PbYBi₁₀OSe₈ [Cm, #8] | r2SCAN+rVV10 | E_form: -0.60 eV atom⁻¹
V₃Pd₂₂In₇ [Cmmm, #65] | r²SCAN | E_form: -0.45 eV atom⁻¹
Bi₂Cr₅O₁₈ [C2, #5] | r2SCAN+rVV10 | E_form: -1.67 eV atom⁻¹
NaSr₄GdYAl(BO₃)₆ [P1, #1] | r²SCAN | E_form: -3.09 eV atom⁻¹
Tl₃InZr₂O₁₀ [P2₁/m, #11] | r²SCAN | E_form: -1.97 eV atom⁻¹
NbFeAs [F4̄3m, #216] | r²SCAN | E_form: -0.45 eV atom⁻¹
Mn₇Si₂B₆ [Cmmm, #65] | r²SCAN | E_form: -0.39 eV atom⁻¹
scheelite-type yttrium orthovanadate | HSE06 | E_form: -3.11 eV atom⁻¹
K₂ScSbSe₄ [R3̄m, #166] | r2SCAN+rVV10 | E_form: -1.33 eV atom⁻¹
BaHf12P15 [P-62m] | r²SCAN | E_form: -1.24 eV atom⁻¹
Bi₂Mg₁₅Te₁₂ [R3̄, #148] | r2SCAN+rVV10 | E_form: -0.80 eV atom⁻¹
Mo₅ReSi₂ [P4mm, #99] | GGA-PBEsol | E_form: -0.20 eV atom⁻¹
GeSi₁₁C₁₂ [P3m1, #156] | r2SCAN+rVV10 | E_form: -0.27 eV atom⁻¹
Au3Sc2GaO6 [C2/m] | r²SCAN | E_form: -2.04 eV atom⁻¹
RbBaSbO₄ [Pnma, #62] | r²SCAN | E_form: -2.10 eV atom⁻¹
SrZr₃N₄ [C2/m, #12] | r²SCAN | E_form: -1.69 eV atom⁻¹
TaO(AsO₄) [Cmc2₁, #36] | r²SCAN | E_form: -2.22 eV atom⁻¹
wurtz-stannite Ag₂CdSiS₄ | r²SCAN | E_form: -0.58 eV atom⁻¹
InIr₂O₆ [Cmmm, #65] | SCAN | E_form: -1.13 eV atom⁻¹
Ni₂Pt₉CuZn₃Al [Pmmm, #47] | r²SCAN | E_form: -0.46 eV atom⁻¹
V2Mo3O12 [C2/c] | r2SCAN+U | E_form: -2.12 eV atom⁻¹
CaB₂C₂ [I4/mcm, #140] | HSEsol | E_form: -0.37 eV atom⁻¹
LaAu₅ [P6/mmm, #191] | r²SCAN | E_form: -0.49 eV atom⁻¹
Mg₂Zr₅Ta₂N₁₀ [R3̄m, #166] | r²SCAN | E_form: -1.57 eV atom⁻¹
KTmZrSe₄ [P2₁/c, #14] | r2SCAN+rVV10 | E_form: -1.83 eV atom⁻¹
Ni₁₃Si₃ [Im3̄m, #229] | r²SCAN | E_form: -0.30 eV atom⁻¹
Ni₈Ag₅ZnIn₁₆ [P3m1, #156] | r²SCAN | E_form: -0.15 eV atom⁻¹
yttrium orthoaluminate [P6₃cm, #185] | r²SCAN | E_form: -3.54 eV atom⁻¹; vs observed: YAlO3 (perovskite, Pnma): formation enthalpy = -1813.4 kJ/mol, or -3.7589 eV/atom (298 K)
Pt₆CuSi [Fm3̄m, #225] | r²SCAN | E_form: -0.24 eV atom⁻¹
TiTa2S9 [P21/m] | r2SCAN+rVV10 | E_form: -1.01 eV atom⁻¹
LaV₁₅F₄₈ [P1̄, #2] | r2SCAN+U | E_form: -3.25 eV atom⁻¹
Ta₂WMo₂O₁₄ [P1, #1] | r2SCAN+rVV10 | E_form: -2.51 eV atom⁻¹